Within r2SCAN+rVV10, ZnBe4Te5 (space group #131) is found to have a magnetization M of 0.0 μ_B/atom.

Mn2MoO6 (space group #2) was studied in r2SCAN+U, where its calculated E_g (direct) equals 0.58 eV.

Ti5Cu8Al3 (space group #221) was studied in r²SCAN, where its incompressibility equals 146 GPa.

Ga3Ge2 (space group #17) was studied in r²SCAN, where its D_calc equals 5.51 g/cc, its decomposition energy (negative if stable) equals 46 meV/atom, its cohesive energy (E_coh) equals 3.21 eV atom⁻¹ and its DOS at the Fermi level equals 0.22 per eV per atom.

Cu2NiO3 (space group #5) was studied in r2SCAN+U, where its calculated E_g (direct) equals 0.66 eV.

Within r²SCAN, ZrPdB (space group #164) is found to have a magnetization M of 0.0 μ_B/atom.

CuMnOSe (space group #1) was studied in r2SCAN+rVV10, where its max. atomic moment equals 4.00 μB, its μ_0M equals 0.13 T, its magnitude of the spin polarisation P at the Fermi energy equals 33 % and its energy of the lowest non-ferromagnetic order relative to the ferromagnetic state equals -76 meV per magnetic atom.

Within PBEsol+DMFT at 600 K with a fixed double counting, paramagnetic, Co3Ni (space group #194) is found to have a DMFT gap in the paramagnetic phase of 0.0 eV, a DMFT mass renormalization of 2.32, a Sommerfeld coefficient γ per formula unit from DMFT of 87.8 mJ/(mol K²), a largest instantaneous local magnetic moment along one axis from DMFT of 1.64 μB and a maximum single-axis long-lived local moment of the paramagnetic phase from DMFT of 0.87 μB.

Within HSE, Si3PCl (space group #12) is found to have a calculated E_g (direct) of 1.52 eV.

Within r²SCAN, Bi2MoO6 (130) (space group #64) is found to have an IP of 7.0 eV.

MoMn3Al2Ge2 (space group #115) was studied in r²SCAN, where its max. atomic moment equals 3.53 μB, its μ_0M equals 0.23 T, its magnitude of the spin polarisation P at the Fermi energy equals 17 % and its energy of the lowest non-ferromagnetic order relative to the ferromagnetic state equals -19 meV per magnetic atom.

Within HSE, Ag2W2O7 (space group #36) is found to have a calculated E_gap of 2.9 eV.

Within GW (G₀W₀@r2SCAN), K3NaAg4(NO3)4F4 (space group #6) (start: r²SCAN) is found to have a calculated E_gap of 5.1 eV.

Within r²SCAN, NaFeO2 (01-12) (space group #155) is found to have an IP of 4.0 eV.

Na2CuSb (100) (space group #63) was studied in r²SCAN, where its γ_surf equals 0.3 J/m^2.

Within r2SCAN+rVV10, H4Si5C2O8 (space group #82) is found to have a magnetization M of 0.0 μ_B/atom.